DFT results

A Ba-for-K substitution (12-fold site) in K3CrO8 (potassium chromium oxide) in I-42m (site fraction 1/6) was studied in r2SCAN+rVV10, where its total magnetization of the cell equals 3 Bohr magnetons and its maximum local spin moment equals 1.512 Bohr magnetons.

A Nb-for-vanadium substitution (site 1 of 4) in F3O3V2 in P1 (site fraction 1/12) was studied in r2SCAN+rVV10, where its total magnetization of the cell equals 6 Bohr magnetons and its maximum local spin moment equals 0.773 Bohr magnetons.

Within DFT-r2SCAN, a Mg-for-Cd substitution (site 3 of 6) in Cd6S2Se3Te in P3m1 (site fraction 1/24) is found to have a total magnetization of the cell of 0.000 Bohr magnetons and a maximum local spin moment of 0.000 Bohr magnetons.

Within DFT-r2SCAN, a neutral In vacancy (site 1 of 6) in In6NPAs4 in Pm (24-atom cell) (remark: doubtful: the moment doesn't fit the electron count, so bands are partly filled on this k-mesh) is found to have a total magnetization of the cell of 0.778 Bohr magnetons and a maximum local spin moment of 0.266 Bohr magnetons.

Within DFT-r2SCAN, a neutral Be vacancy (site 2 of 2) in BeCdZn2S4 (beryllium cadmium zinc sulfide) in Cm (32-atom simulation cell) is found to have a total magnetization of the cell of 1.999 Bohr magnetons and a maximum local spin moment of 0.371 Bohr magnetons.

Within DFT (LDA), a Fe-for-Sn substitution in chalcopyrite zinc tin arsenide (site fraction 1/10) (remark: doubtful: the moment doesn't fit the electron count, so bands are partly filled on this k-mesh) is found to have a total magnetization of the cell of 3.761 Bohr magnetons and a maximum local spin moment of 2.846 Bohr magnetons.

Within DFT-HSE06, a Sn-for-Ni substitution (site 1 of 2) in SrNi4O8 (strontium nickel oxide) in R-3m (site fraction 1/8) is found to have a total magnetization of the cell of 4 Bohr magnetons and a maximum local spin moment of 0.908 Bohr magnetons.

A neutral Cd vacancy (site 1 of 2) in Cd2AlBiO6 (cadmium aluminum bismuth oxide) in R3 (40-atom simulation cell) was studied in DFT-PBEsol, where its total magnetization of the cell equals 2 Bohr magnetons and its maximum local spin moment equals 0.142 Bohr magnetons.

Within vdW-DF2, a F-for-O substitution (next to 2 V) in melilite-type CoK2O7V2 (site fraction 1/14) is found to have a total magnetization of the cell of 5 Bohr magnetons and a maximum local spin moment of 2.444 Bohr magnetons.

Within r2SCAN+D3(BJ), an As-for-O substitution (4-fold site) in bridgmanite (magnesium metasilicate) in Pnma (site fraction 1/24) is found to have a total magnetization of the cell of 1 Bohr magnetons and a maximum local spin moment of 0.260 Bohr magnetons.

Within DFT-r2SCAN, neutral interstitial Sc in Sc3IrO7 (scandium iridium oxide) in C222_1 (44-atom simulation cell) (remark: not the ground state) is found to have a total magnetization of the cell of 5 Bohr magnetons and a maximum local spin moment of 0.785 Bohr magnetons.

A neutral As vacancy (next to 4 In) in In2Al3PAs4 in R3m (40-atom cell) was studied in DFT-PBEsol (remark: doubtful: the moment doesn't fit the electron count, so bands are partly filled on this k-mesh), where its total magnetization of the cell equals 0.555 Bohr magnetons and its maximum local spin moment equals 0.047 Bohr magnetons.

A neutral F vacancy in SrCrF4 (strontium chromium fluoride) in I4/mcm (24-atom simulation cell) was studied in TASK, where its total magnetization of the cell equals 17 Bohr magnetons and its maximum local spin moment equals 4.292 Bohr magnetons.

Within rVV10, Fe substituting for W (site 1 of 3) in W2SeTe3 in P-6m2 (1 in 12) is found to have a total magnetization of the cell of 2 Bohr magnetons and a maximum local spin moment of 1.665 Bohr magnetons.

Fe substituting for Cu in CuAu-ordered CuInS2 in P-4m2 (1 in 8) was studied in DFT-r2SCAN, where its total magnetization of the cell equals 3.074 Bohr magnetons and its maximum local spin moment equals 2.804 Bohr magnetons.

Within DFT-r2SCAN, S substituting for O (site 4 of 4) in BaRuO4 in P21/c (1 in 16) is found to have a total magnetization of the cell of 8 Bohr magnetons and a maximum local spin moment of 0.925 Bohr magnetons.